Calculated properties

Task: estimate the HSE06 result for Li on the Ga site (site 3 of 3) in AlGa$_4$Au$_3$Y$_2$ (C222, no. 21) (1 in 12).
Answer: density of states within about 0.4 eV of the Fermi level 0.328 states/eV per atom